Calculated properties

Task: estimate the r2SCAN+rVV10 shifted to the HSE06 gap result for RbAuSe2 (space group P4/mbm, tetragonal).
Answer: refractive index at 589 nm (across c) 2.79 and refractive index at 589 nm (along c) 4.21

Task: estimate the r2SCAN+rVV10 shifted to the HSE06 gap result for NaPtI4 (space group C2/m).
Answer: refractive index at 589 nm (at 33° from c) 2.88, refractive index at 589 nm (along b) 3.40 and refractive index at 589 nm (at 50° from a) 3.74

Q: What does r2SCAN shifted to the HSE06 gap give for RuO2F (space group Pnna, orthorhombic)?
A: The refractive index at 589 nm (along a) is 4.36, the refractive index at 589 nm (along b) is 2.32 and the refractive index at 589 nm (along c) is 2.44.

Task: estimate the r2SCAN+rVV10 shifted to the HSE06 gap result for AlGeBr5 (space group Cc, monoclinic).
Answer: refractive index at 589 nm (at 58° from c) 2.00, refractive index at 589 nm (along b) 2.04 and refractive index at 589 nm (at 31° from a) 2.10

Q: What does r2SCAN+rVV10 shifted to the HSE06 gap give for K2CdNpS4 (space group P2/m, monoclinic)?
A: The refractive index at 589 nm (at 30° from c) is 2.23, the refractive index at 589 nm (along b) is 2.42 and the refractive index at 589 nm (at 11° from a) is 2.47.

Q: What does r2SCAN+U+rVV10 shifted to the HSE06 gap give for SrPb2MnBr8 (space group P2/m, monoclinic)?
A: The refractive index at 589 nm (at 31° from c) is 2.11, the refractive index at 589 nm (at 32° from a) is 2.13 and the refractive index at 589 nm (along b) is 2.13.

Q: What does r2SCAN shifted to the HSE06 gap give for CaIn2S4 (space group Cmcm, orthorhombic)?
A: The refractive index at 589 nm (along a) is 3.02, the refractive index at 589 nm (along b) is 2.82 and the refractive index at 589 nm (along c) is 2.98.

Q: What does r2SCAN+U shifted to the HSE06 gap give for KFeMo2O8 (space group P-3m1, trigonal)?
A: The refractive index at 589 nm (across c) is 1.98 and the refractive index at 589 nm (along c) is 2.00.